Calculated properties

compound & space group & case & method & remark & result & experiment \\
\hline
cubic La$_{2}$O$_{3}$ & Ia-3 & Sr atom occupying a La lattice site ($\mathrm{Sr_{La}}$) (site 1 of 2), 1 in 16 & DD-PBE0 & doubtful & net spin moment of the cell 0.000 μB; largest spin moment on one atom 0.000 μB & - \\
inverse Heusler Fe2CoSi & F-43m & Rh substituting for Co, 1 in 8 & HSE & - & largest spin moment on one atom 3.109 μB & - \\
(110) PdAgZn$_{2}$ surface & Fm-3m & 6.5 Å film & GGA-PBEsol & - & work function 4.7 eV & - \\
(110) TiSnS$_{2}$Se$_{2}$ surface & Imm2 & 15.3 Å film & r²SCAN & - & ionization potential 6.1 eV & - \\
hexagonal Ga2S3 & P61 & - & HSE & doubtful: it includes the strain energy of another functional's geometry & energy of formation -0.8 eV per atom & Ga2S3 (Cc): formation enthalpy -516.3 kJ/mol (298 K) \\
geikielite (MgTiO$_{3}$) & - & Hf atom occupying a Mg lattice site ($\mathrm{Hf_{Mg}}$), 1 in 8 & rSCAN & - & net spin moment of the cell 2 μB; largest spin moment on one atom 0.281 μB & - \\
(101) Ca$_{5}$Ag$_{4}$Zn surface & P4/mmm & 14.3 Å film & LDA & - & density of states within about 0.2 eV of the Fermi level 0.700 states/eV per atom & - \\
ordered inverse spinel Zn$_{2}$TiO$_{4}$ & - & P atom occupying a Zn lattice site ($\mathrm{P_{Zn}}$) (4-fold site), 1 in 8 & HSE & - & calculated widest gap near the Fermi level 1.486 eV; calculated gap between filled and empty levels 1.486 eV; net spin moment of the cell 1 μB; largest spin moment on one atom 0.363 μB & undoped Zn2TiO4 (cubic inverse spinel, Fd-3m): optical gap 3.56 eV (direct Tauc plot, phase assigned within multiphase powder, diffuse reflectance Tauc plot) \\
TaNb$_{2}$Si$_{6}$ & C222 & Ga atom occupying a Si lattice site ($\mathrm{Ga_{Si}}$) (next to 2 Nb, 9 Si and 3 Ta), 1 in 24 & MS1 & - & density of states within about 0.4 eV of the Fermi level 0.304 states/eV per atom & - \\
(100) EuCoGe$_{3}$ surface & I4mm & 8.5 Å film & MACE-MPA-0 (machine-learned potential) & - & surface energy 0.9 J/m² & - \\
(100) TaCo$_{2}$Al$_{5}$ surface & I4/mmm & 3.9 Å film & r²SCAN+rVV10 & - & work function 4.5 eV & - \\
GeTe & R-3m & two-dimensional structure, 1 layer & r²SCAN+rVV10 & - & mean distance to the nearest neighbour 2.744 Å; height between the outermost atoms 4.806 Å; lattice constant a 4.002 Å & - \\
VW4Ge2Si8 & Fmm2 & - & r²SCAN & - & lattice constant a 4.557 Å; lattice constant b 22.74 Å; lattice constant c 7.874 Å & - \\
Ti$_{4}$RhPd & P4/mmm & - & WC & - & density of states within about 0.4 eV of the Fermi level 0.742 states/eV per atom & - \\
Pt$_{8}$Ag$_{3}$PdGe$_{4}$ & Cm & - & HSE & - & calculated band gap 0.0 eV & - \\
(11-20) Sr$_{2}$Zn$_{2}$GeSn surface & P-6m2 & 4.5 Å film & HSE12 & doubtful: this k-mesh is coarse for a metal & ionization potential 3.5 eV & - \\
TaS$_{2}$ & R-3m & - & HSE & - & density of states within about 0.4 eV of the Fermi level 0.364 states/eV per atom & - \\
Ca2MnSbO6 & C2/m & Ge substituting for Sb, 1 in 4 & r²SCAN & not the ground state & lattice constant a 9.384 Å; lattice constant b 5.428 Å; lattice constant c 5.450 Å; mean distance from the doped site to its 6 nearest neighbours 1.919 Å; change in volume per atom -4.046 % & - \\
β-InSe & P63/mmc & Re substituting for Se, 25% Re & HSE & doubtful: a missing or small moment may come from starting with too little spin, or none & net spin moment of the cell 0.000 μB; largest spin moment on one atom 0.000 μB & - \\
(11-20) Ba$_{2}$AuP surface & R-3m & 9.3 Å film & GGA-PBEsol & - & electron affinity 2.7 eV & - \\
BaAu$_{2}$SiSe$_{4}$ & I222 & Sb atom occupying a Si lattice site ($\mathrm{Sb_{Si}}$), 1 in 4 & r²SCAN+rVV10+SOC & doubtful: it includes the strain energy of another functional's geometry & substitution energy 1.8 eV & - \\
RuPb$_{2}$ & P4$_{2}$/mnm & - & PBEsol+DMFT & - & calculated band gap 0.0 eV & - \\
UBiTe & P4/nmm & - & HSE & doubtful: it includes the strain energy of another functional's geometry & energy of formation -1.0 eV per atom & - \\
(101) Y$_{3}$CuZn$_{2}$ surface & P4/mmm & 6.6 Å film & r²SCAN & - & mean distance to the nearest neighbour 2.827 Å; distance between the film's outermost nuclei 6.164 Å; shortest distance between two atoms 2.556 Å & - \\